DFT results

Q: What does RS-DDH give for Ac2YTl3Te6 (space group C2/m) (+1% isotropic strain within the (010) plane)?
A: The calculated band gap E_g is 1.72 eV.